Computed values

* Mg4Au3Ga (space group P4/mmm): r2SCAN density 8.851 g/cm³, mean distance to the nearest neighbour 2.829 Å
* barium dioxide (space group C2/m): PBEsol (remark: doubtful: it relaxed to a cell whose proportions differ from the given one's by over 8%) elastic Debye temperature 341.8 K
* Hf3Zn2In (space group P4/mmm), +1% uniaxial strain along [001]: r2SCAN (remark: without LO-TO splitting) highest zone-center phonon frequency 184 cm⁻¹
* Pd2AgSn2 (space group P3m1): r2SCAN volume 19.5 Å³ per atom
* RuTi2 (space group I4/mmm): HSE06 density of states within about 0.4 eV of the Fermi level 0.718 states/eV per atom, highest zone-centre vibration of the computed cell 362.9 cm⁻¹
* LaYAg2 (space group Fm-3m): r2SCAN formation energy -0.28 eV per atom
* L12 Pt3Ag (space group Pm-3m), +1.6% biaxial strain in the (001) plane: HSE06 (remark: without LO-TO splitting) highest zone-center phonon frequency 202 cm⁻¹
* ScHfCo4 (space group F-43m): PET-OMat-S (machine-learned potential) longitudinal speed of sound in a polycrystal 4.992 km/s, transverse speed of sound in a polycrystal 2.626 km/s, elastic Debye temperature 368.2 K
* Na2HfSO6 (space group R-3): MS1 mean electron effective mass 0.52 electron masses
* CaMg6Y (space group P4/mmm): HSE06 density of states within about 0.2 eV of the Fermi level 0.564 states/eV per atom
* Pb3HgS4 (space group P4/mmm): HSE06 bulk modulus 55 GPa
* β-chromium(II) pyrophosphate: GW (G0W0@HSE06) (remark: not the ground state) calculated band gap 5.50 eV
* Ga2O3 (space group R-3): PBEsol (remark: doubtful: two programs disagree under PBEsol) birefringence (extraordinary less ordinary index) -0.097
* ZrAuCl6 (space group P-1): rVV10 volume 25.3 Å³ per atom
* wurtzite zinc monoxide, -1% biaxial strain in the (10-10) plane: PET-OMAD-S (machine-learned potential) lowest optical phonon at the zone centre (negative if imaginary) 83.59 cm⁻¹
* infinite-layer CaCuO2, +2% biaxial strain in the (100) plane: SOGGA volume 11.8 Å³ per atom
* GeFBr (space group Pmn21): r2SCAN+rVV10+SOC calculated band gap 3.09 eV
* La4SnGe3 (space group Cm), -3% biaxial strain in the (010) plane: r2SCAN lattice constant a 9.124 Å, lattice constant b 8.616 Å, lattice constant c 6.029 Å, density 6.758 g/cm³, mean distance to the nearest neighbour 2.951 Å, shortest distance from Sn to its first shell of neighbours 2.864 Å
* MoNi3 (space group P63/mmc): HSE06 elastic constant C33 453.8 GPa, elastic constant C44 79.70 GPa, Poisson's ratio (Hill average) 0.330, longitudinal speed of sound in a polycrystal 6.202 km/s, transverse speed of sound in a polycrystal 3.128 km/s, elastic Debye temperature 462.9 K
* Ta2PtPd (space group Amm2): BEEF-vdW volume 16.9 Å³ per atom
* Ba2FeInO6 (space group Fm-3m): PBEsol (remark: not the ground state) elastic constant C44 82.50 GPa, Poisson's ratio (Hill average) 0.266, longitudinal speed of sound in a polycrystal 6.093 km/s, transverse speed of sound in a polycrystal 3.441 km/s, elastic Debye temperature 485.8 K
* LaInO3 (space group P63/mmc), -2% uniaxial strain along [11-20]: HSE06 calculated smallest direct gap 3.988 eV, energy relative to the unstrained cell 2.816 meV/atom, uniaxial stress, positive in tension -2.894 GPa
* TiRhPt (space group Imm2): MS-PBEl calculated band gap 0.00 eV
* LaTi2Zn (space group P4/mmm): MS-PBEl mean Fermi velocity 2.782 10⁵ m/s